r²SCAN+rVV10 predicts that the band of the In-O stretch of OH bonded to In and Zn (mixed with the Al-O stretch of O bonded to Al, Ga and In; Ga-O stretch of O bonded to Al, Ga and In; 2 modes per cell) at the reacting site after the step O-H* + O-AlMe2* → (O)2AlMe* + CH4 (earlier: AlMe3 monomer binds at O-H and loses Me as CH4) on amorphous InGaZnO4 with 6.9 OH per nm² (1.2 nm² cell) (remark: not checked against measurements; one small patch, and a learned potential made the glass; noisy force constants; the product may have lower forms) has an IR intensity per cell from the dynamic dipole normal to the surface of 30 km/mol.
BEEF-vdW on rev-vdW-DF2 geometries gives an ordered monolayer of the thiol C18H38S (R-SH → RS* + H*, R = octadecyl, H* on a surface anion) on bare tetragonal SrTiO3(001), TiO2-ended (4.95 molecules per nm², 3 per cell) (remark: not checked against measurements; protons moved, so the layer isn't quite the equation's product) a monolayer formation energy per molecule from the uncoated substrate and the vapor (negative values favorable) of -1.92 eV.
LAK on r²SCAN geometries predicts that an In atom (bonded to 5 O and 1 H; to 5 O without the defect; 2.03 Å from the defect) at interstitial H (charge -1; as H on metal; nearest metals In at 1.9 Å, In at 2.0 Å, Ga at 2.7 Å, In at 3.2 Å and In at 3.2 Å) in amorphous oxide of In and Ga in the atomic ratio 3:1 (remark: such values missed their lab check, which had only other elements; a learned potential made the glass; usually not the lowest form at this charge; includes a lasting rearrangement of the glass) has a ¹¹⁵In quadrupole coupling C_Q (eQV_zz/h) of -251 MHz.
PBEsol predicts that the solute element Cu at the (111)-oriented free surface of iridium (Ir) (Fm-3m) (unreconstructed, with the B step (close-packed, with a triangular microfacet), on the vicinal (332) surface with terraces 12.5 Å wide, one Cu per 8.1 Å of step, relative to Cu in place of a top-layer Ir atom in the terrace's middle) (remark: not checked against measurements) has a site energy for substitution of a step-edge Ir atom of -0.51 eV, a site energy E_site of an impurity substituting for an outermost-layer Ir atom at the bottom of the step of 0.47 eV, an energy of the adatom site at the step, with the extra Ir atom at its bulk chemical potential of -0.37 eV and an energy of the terrace adatom site, with the extra Ir atom at its bulk chemical potential of 0.30 eV.
r²SCAN gives As-site N next to H at an interstitial site in gallium arsenide (GaAs) (net spin 1 μB at charge 0 and 0 μB at charge -1, in a metastable form at charge 0) (remark: one vibration describes it poorly; such values missed their lab check) an effective mode energy in charge state 0, one-dimensional 0/-1 configuration coordinate of 15 meV, a Huang–Rhys factor S for relaxation in charge state -1 from the geometry of charge state 0 of 34 and an effective mode energy in charge state -1, one-dimensional 0/-1 configuration coordinate of 20 meV.
r²SCAN on HSE06 geometries gives Zr-site Os in monoclinic zirconia (charge +1, spin 3/2, about C1 symmetry, nucleus: O with 1 Os at 1.94 Å and 2 Zr at 2.23 to 2.25 Å, 1.94 Å from the atom with the most spin) (remark: in a test radical the isotropic part was over 25% off the all-electron value) a ¹⁷O Fermi contact term of -8.02 MHz and an A_dip(¹⁷O) (A∥ = A_iso + 2A_dip) of 4.91 MHz.
r²SCAN+rVV10 gives (001)-oriented polar orthorhombic Hf0.5Zr0.5O2 (space group Pca2_1) between short-circuited oxygen-terminated RuO2(100) electrodes (8 cation planes thick, ordered alloy, rutile RuO2 strained to fit the film, abrupt single-domain model, polarization counted from cubic fluorite, with 1/2 O removed for each outermost cation at its top interface, polarized away from the top interface, at the interface that the polarization points toward) (remark: not checked against measurements; the film reconstructed here) a number of contacts from film Hf to electrode O, normalized by interface area of 5.0 per nm², a shortest contact distance between film Hf and electrode O atoms of 2.01 Å, an interatomic distance averaged over Hf(film)···O(electrode) contacts of 2.08 Å, a number of contacts from film Hf to electrode Ru, normalized by interface area of 7.6 per nm², a shortest contact distance between film Hf and electrode Ru atoms of 2.69 Å and an interatomic distance averaged over Hf(film)···Ru(electrode) contacts of 3.32 Å.
harmonic transition-state theory on RPBE//rev-vdW-DF2 gives the reaction Al(CH3CH(CH2)CH3)(Cp)* → Al(CH3CH(CH2)CH3)* + (Cp)* on Al/Cu-terminated θ-CuAl2(101) a log10 kf(200 °C) in s⁻¹ of 11.0, a log10 kf(300 °C) in s⁻¹ of 11.3, a log10 kf(400 °C) in s⁻¹ of 11.5 and a log10 of the reverse rate constant in s⁻¹ at 300 °C, per site at unit coverages of 9.0.
r²SCAN on HSE06 geometries predicts that Al-site Si next to Al-site Zr in corundum (alumina) (charge +1, spin 1/2, about C1 symmetry, nucleus: O with 1 Si at 1.69 Å, 2 Al at 1.90 to 2.17 Å and 1 Zr at 2.09 Å, 2.09 Å from the atom with the most spin) (remark: this charge is never the stable one) has a ¹⁷O NQCC of -3.78 MHz and a spin density integrated over the atom's Voronoi cell of 0.072 electrons.
r²SCAN+rVV10 predicts that one Cs atom on suspended single-layer 1H-WS2 with a vacancy cluster of one W plus three nearest-neighbour S atoms, cut from the top face (where it lands from below) has a QB(Cs) of 0.88 e, a Hirshfeld moment on Cs of 0.01 μ_B, a total spin moment M_tot of 1 μ_B, a distance of closest approach between Cs and S atoms of 3.62 Å and a distance of closest approach between Cs and W atoms of 4.04 Å.
RPBE//rev-vdW-DF2 predicts that the reaction NiCl2* → NiCl* + Cl* on Si-terminated NiSi2(111) precovered with 8.7 Cl per nm² (1.15 nm² cell) (remark: the surface itself rearranges; the layer rearranges into a higher form than its reference, and a lower one may exist; the saddle has no imaginary mode on a rigid slab) has an Ea of the reverse step, with the products adsorbed apart as the reference of 0.99 eV.
r²SCAN gives an O atom (bonded to 2 Ga and 1 Zn; to 2 Ga and 2 Zn without the defect; 3.05 Å from the defect) at an O vacancy (charge 0; the missing O was bonded to 2 Ga and 2 Zn; nearest metals Ga at 1.6 Å, Ga at 1.8 Å, Zn at 2.5 Å, Zn at 2.6 Å and Zn at 2.8 Å) in amorphous oxide of Ga and Zn in the atomic ratio 2:1 (remark: such values missed their lab check; a learned potential made the glass) an electric quadrupole coupling constant C_Q of the O-17 nucleus of 2.56 MHz and an EFG asymmetry parameter η of 0.64.